DFT results

* AlGa3P4 [P-43m]: optB88-vdW alloy formation enthalpy from the F-43m parent compounds GaP and AlP 2.500 meV/atom